Calculated properties

compound; symmetry; system; method; remark; result
cubic PtZn3; #221; -; rev-vdW-DF2; -; DOS within ~0.4 eV of E_F 0.299 states/eV per atom
rhombohedral Ca4PdAu2Ag; #166; -; DFT (r2SCAN); -; DOS within ~0.4 eV of E_F 0.530 states/eV per atom
hexagonal Sc2Ni12P7; #174; substitutional Hf on the Sc site (15-fold site), 1 in 4; HSEsol; -; DOS within ~0.4 eV of E_F 0.307 states/eV per atom
monoclinic Nb3S; #5; substitutional Zr on the Nb site (4-fold site), 1 in 24; SOGGA; -; DOS within ~0.4 eV of E_F 0.664 states/eV per atom
TaWMoP3; R3; -; r²SCAN+SOC; -; DOS within ~0.4 eV of E_F 0.437 states/eV per atom
orthorhombic Sr3Al2SnGe; #44; -; DFT (r2SCAN); -; DOS within ~0.4 eV of E_F 0.280 states/eV per atom
monoclinic SnGeSi3; #12; neutral Sn vacancy, 30-atom cell; mBEEF; -; DOS within ~0.4 eV of E_F 0.172 states/eV per atom
hexagonal TiNi3Ge2; #194; -; DFT-PBEsol; -; DOS within ~0.4 eV of E_F 0.706 states/eV per atom
Hf2Ti3Rh; R-3m; neutral Rh vacancy, 24-atom cell; DFT (r2SCAN); -; DOS within ~0.4 eV of E_F 1.276 states/eV per atom
trigonal HfTi3C2; #164; neutral C vacancy (next to 6 Ti), 36-atom cell; hybrid DFT (HSE06); -; DOS within ~0.4 eV of E_F 0.543 states/eV per atom
tetragonal AgBi3Te4; #139; -; hybrid DFT (HSE06); -; DOS within ~0.4 eV of E_F 0.415 states/eV per atom
LaRhAsO; P4/nmm; neutral As vacancy, 32-atom cell; hybrid DFT (HSE06); -; DOS within ~0.4 eV of E_F 0.261 states/eV per atom
1T-SiTe2; #164; -; HSEsol; doubtful; DOS within ~0.4 eV of E_F 0.285 states/eV per atom
Pd5Al3; Pbam; -; r²SCAN+rVV10; -; DOS within ~0.4 eV of E_F 0.313 states/eV per atom
RbHg; P-1; -; HSE12s+SOC; -; DOS within ~0.4 eV of E_F 0.503 states/eV per atom
full-Heusler MnCo2Ge; -; substitutional Ni on the Mn site, 1 in 8; DFT-PBEsol; -; "DOS within ~0.4 eV of E_F 0.479 states/eV per atom; spin polarisation in the vicinity of the Fermi level 22.58 %; net spin magnetisation per cell 38.79 Bohr magnetons; maximum atom-resolved spin moment 2.939 Bohr magnetons"
WP2; Cmc21; Ag substituting for W, 12.5% Ag; HSE12s; -; DOS within ~0.4 eV of E_F 0.177 states/eV per atom
monoclinic Ti8Pd2CoCu; #12; -; DFT (r2SCAN); -; "DOS within ~0.4 eV of E_F 0.762 states/eV per atom; energy of mixing ΔE_mix (reference states: Ti4PdCu and Ti4PdCo, both in space group Cmmm) 6.703 meV per atom"
tetragonal WPt6Au; #123; neutral antisite W on the Au sublattice, 32-atom cell; mBEEF; -; DOS within ~0.4 eV of E_F 0.699 states/eV per atom
rhombohedral SnGe4Si9; #160; -; r²SCAN+SOC; -; DOS within ~0.4 eV of E_F 0.070 states/eV per atom
orthorhombic Zr3Ti4As4; #71; -; hybrid DFT (HSE06); -; DOS within ~0.4 eV of E_F 0.431 states/eV per atom
tetragonal Ir2RhAl3; #123; neutral Ir vacancy, 24-atom cell; DFT-PBEsol; -; DOS within ~0.4 eV of E_F 0.275 states/eV per atom
tetragonal La2Rh3ZnP4; #115; -; TM; -; DOS within ~0.4 eV of E_F 0.378 states/eV per atom
hexagonal ZrAgCu; #187; neutral antisite Zr on the Ag sublattice, 36-atom cell; r²SCAN+SOC; -; DOS within ~0.4 eV of E_F 0.675 states/eV per atom
trigonal Sc6PtTe2; #157; neutral N in an interstitial position, 27-atom cell; r²SCAN+SOC; -; DOS within ~0.4 eV of E_F 0.860 states/eV per atom
Nb14WPt; Cmmm; Mo substituting for Nb (site 3 of 6), 1 in 28; DFT (r2SCAN); -; DOS within ~0.4 eV of E_F 0.958 states/eV per atom
Pd2Au5Ag; Pbam; Cd substituting for Au (site 1 of 3), 1 in 20; DFT-PBEsol; -; DOS within ~0.4 eV of E_F 0.339 states/eV per atom
Pd5Te; C2/m; -; hybrid DFT (HSE06); -; DOS within ~0.4 eV of E_F 0.390 states/eV per atom
SrPtNiGa2; P4/nmm; -; DFT-PBEsol; -; DOS within ~0.4 eV of E_F 0.518 states/eV per atom
trigonal Pt3SeS3Te2; #156; neutral Li in an interstitial position, 36-atom cell; vdW-DF-C09; -; DOS within ~0.4 eV of E_F 0.325 states/eV per atom
orthorhombic La5Co2Te; #69; substitutional I on the Te site, 1 in 4; DFT-PBEsol; doubtful: the cells may differ in a second way, such as a distortion that only some of them made, so their differences needn't come from the stated change; DOS within ~0.4 eV of E_F 1.039 states/eV per atom
monoclinic Ti3Nb3Ge4; #5; substitutional Sb on the Ge site (site 2 of 3), 1 in 12; HISS; -; DOS within ~0.4 eV of E_F 0.289 states/eV per atom